First-principles data

According to WC, InBi₂AsTa₄O₁₆ in No. 1 (remark: doubtful: it includes the strain energy of another functional's geometry) has a mixing enthalpy with respect to P1̄ InBiTa₂O₈ and P1̄ BiAsTa₂O₈ of 2.121 meV per atom.